At the GGA-PBEsol level, monoclinic CuLiAg2Lu4S8 (Cm) (-2.25% biaxial strain in (001), no Poisson relaxation) (remark: doubtful) shows a strain energy of 11.64 meV/atom.
At the PET-OMat-S (machine-learned potential) level, rhombohedral Co3FeS8 (R-3) (-2% isotropic strain within the (0001) plane) shows a strain energy of 9.612 meV/atom and an average in-plane stress (tensile positive) of -5.818 GPa.
According to RPBE, a two-dimensional crystal of PbMgO2 (in-plane ε_xx = ε_yy = -1.5%) has a strain energy of 5.196 meV/atom and an average in-plane stress σ_2D (+ tensile, − compressive) of -1.347 N/m.
At the PET-MAD-S 1.6 (machine-learned potential) level, monoclinic Al4Ga3PAs6 (Cm) (+2% isotropic strain within the (100) plane) shows a strain energy of 8.227 meV/atom and an average in-plane stress (tensile positive) of 2.866 GPa.
At the PET-MAD-S 1.6 (machine-learned potential) level, monoclinic Hf2CaBaO6 (Pm) (under uniaxial strain of +0.75% in the [010] direction) shows a strain energy of 0.519 meV/atom and a uniaxial stress (tension positive) of 1.633 GPa.
At the GGA-PBEsol level, tetragonal CdPbGeS4 (I-4) (+2.4% biaxial strain in (001), no Poisson relaxation) shows a strain energy of 5.615 meV/atom and an average in-plane stress (tensile positive) of 1.457 GPa.
According to GGA-PBEsol, a two-dimensional crystal of MoWO6 (in-plane ε_xx = ε_yy = -1.6%) (remark: doubtful) has a strain energy of 9.200 meV/atom.
At the PBE+D3(BJ) level, monoclinic GaIn2Se3 (C2/m) (-3% isotropic strain within the (001) plane) shows a strain energy of 9.051 meV/atom and an average in-plane stress (tensile positive) of -1.905 GPa.
At the SevenNet-0 (machine-learned potential) level, monoclinic VTiHf2O8 (P2/m) (+3% [001]/[010] shear strain) shows a strain energy of 2.563 meV/atom and a shearing stress (τ) of 2.369 GPa.
At the GGA-PBEsol level, SiGe7 (P3m1) (-1.5% uniaxial strain along [0001]) shows a strain energy of 2.214 meV/atom and a uniaxial stress (tension positive) of -2.165 GPa.
At the EAM (force field) level, L10 FeNi (P4/mmm) (+2% biaxial strain in (001), no Poisson relaxation) shows a strain energy of 15.98 meV/atom and an average in-plane stress (tensile positive) of 11.48 GPa.
At the GGA-PBE level, orthorhombic Ca3AsSb (Pmm2) (+2% isotropic strain within the (001) plane) shows a strain energy of 5.389 meV/atom and an average in-plane stress (tensile positive) of 1.189 GPa.
According to PET-OMat-S+D3(BJ) (machine-learned potential), rhombohedral In8PAs7 (R3) (uniaxial strain ∥ [1-100]: +1.5%, transverse dimensions constant) has a strain energy of 1.522 meV/atom and a uniaxial stress (tension positive) of 1.270 GPa.
At the GGA-PBEsol level, rhombohedral scandium orthoaluminate (R3c) (-1.6% isotropic strain within the (0001) plane) shows a strain energy of 7.879 meV/atom and an average in-plane stress (tensile positive) of -8.062 GPa.
According to PET-OMat-S (machine-learned potential), trigonal SnSi11 (P3m1) (-1.5% isotropic strain within the (0001) plane) has a strain energy of 5.548 meV/atom and an average in-plane stress (tensile positive) of -2.852 GPa.
According to GGA-PBEsol, trigonal Ga3In2YSc3N9 (P31m) (under uniaxial strain of -3% in the [1-100] direction) has a strain energy of 8.870 meV/atom and a uniaxial stress (tension positive) of -8.639 GPa.